First-principles data

Crystal	Space group	Theory	Computed smallest direct gap [eV]
CsInTe2	C2	HSE06 hybrid DFT	2.475